orthorhombic LiCrVO4 (lithium chromium vanadium oxide) (space group #74) / r2SCAN+U / volumetric mass density: 4.09 g/cm^3 / decomposition energy (negative if stable): 23 meV atom⁻¹
monoclinic Al2SnO5 (aluminum tin oxide) (space group #15) / r²SCAN / volumetric mass density: 5.25 g/cm^3 / decomposition energy (negative if stable): 61 meV atom⁻¹ / E_coh: 5.79 eV atom⁻¹
monoclinic RbCr2O4 (rubidium chromium oxide) (space group #11) / r2SCAN+U / volumetric mass density: 4.30 g/cm^3 / decomposition energy (negative if stable): 51 meV atom⁻¹ / electronic density of states at the Fermi level N(EF): 0.46 per eV per atom
MgTi2Tc (space group Fm-3m) / r²SCAN / volumetric mass density: 5.58 g/cm^3 / E_coh: 4.48 eV atom⁻¹ / electronic density of states at the Fermi level N(EF): 0.82 per eV per atom